First-principles data

| Formula | Symmetry | expt. | Method | Result |
|---|---|---|---|---|
| ZnAlAsS | Pmm2 | - | r2SCAN | vertical energy gap from the conduction band edge to the next band up 1.16 eV; smallest separation ΔE_min to the next band for near-edge hole states 0.91 eV; m_h* along the lightest direction 0.16 m₀; m_h* along the heaviest direction 3.50 m₀; abs(E_v↑ − E_v↓) 0.00 eV; VB1–VB2 splitting at the VBM 0.97 eV |
| MgAl2SiN4 | Pmn2_1, orthorhombic | - | r2SCAN+rVV10 | net magnetic moment μ 0.0 μ_B/atom |
| Th3Sn2N2 | C2/m, monoclinic | - | HSE06 | theoretical energy band gap 0.0 eV |
| orthorhombic HgO | - | formation enthalpy = -90.83 kJ/mol (montroydite (red, orthorhombic), 298.15 K) | r2SCAN | formation energy per atom -0.4 eV per atom |